Q: What does r2SCAN on HSE06 geometries give for $\mathrm{N_{i}}$-$\mathrm{Fe_{Ga}}$ in GaN (charge +1, spin 5/2, about C1 symmetry, nucleus: Ga with 4 N at 1.89 to 1.91 Å, 3.63 Å from the atom with the most spin) (remark: a state with opposed spins is lower; not HSE06's ground state; the isotropic part lacks core polarization; in a test radical the isotropic part was over 25% off the all-electron value)?
A: The isotropic hyperfine parameter a(⁶⁹Ga) is -10.1 MHz and the Ga-69 dipolar hyperfine constant A$_{dip}$ (A∥ = A$_{iso}$ + 2A_dip) is -1.12 MHz.